DFT results

Q: What does PET-MAD-S 1.6 (machine-learned potential) give for Na4GaI3Cl2 (Cm)?
A: The V/N is 29.5 Å3/atom.

Q: What does GGA-PBEsol give for Ca2STe (P4/mmm)?
A: The computed bandgap is 1.55 eV.

Task: estimate the GGA-PBEsol result for YNi4Si (Cmmm).
Answer: formation energy from the elements -0.64 eV/atom

Task: estimate the SevenNet-0 (machine-learned potential) result for orthorhombic SrCaPt2Ga (Imm2) ((010) plane strained biaxially by -0.5%).
Answer: energy relative to the unstrained structure 0.259 meV atom⁻¹ and half-trace of the in-plane stress tensor (compression negative) -0.367 GPa

Q: What does DFT-LDA give for tetragonal Pt2InSn (P4/mmm)?
A: The density of states within about 0.2 eV of the Fermi energy is 0.325 states/eV per atom and the average band velocity magnitude at EF is 8.736 10⁵ m/s.

Q: What does HSE give for hexagonal barium zinc oxysulfide (P6_3mc)?
A: The wavenumber of the lowest-lying optical phonon at the Brillouin zone centre (negative if imaginary) is 47.71 1/cm.

Q: What does GGA-PBEsol give for rhombohedral Na3AuSe2 (R-3c)?
A: The static εr is 8.6.

Q: What does GGA-PBEsol give for Ag2In4Ni2BiSb3 (C2) (remark: doubtful: the cell and its end members may not have kept one structure)?
A: The ΔH_mix relative to AgIn2NiBi2 (F222) and AgIn2NiSb2 (F222) is -3.124 meV atom⁻¹.

Task: estimate the GGA-PBEsol result for trigonal Tl3ClBr2 (P-3m1).
Answer: computed bandgap 1.89 eV

Q: What does HSE12s give for GaSb3As4 (P-3m1)?
A: The V/N is 23.2 Å3/atom.

Q: What does N12 give for cubic aluminum nitride (Fm-3m) ((111) plane strained biaxially by -1%)?
A: The energy relative to the unstrained structure is 3.952 meV atom⁻¹ and the half-trace of the in-plane stress tensor (compression negative) is -7.812 GPa.

Q: What does vdW-DF3-opt2 give for tetragonal Cs4TeSe (P4/mmm)?
A: The formation energy from the elements is -1.12 eV/atom.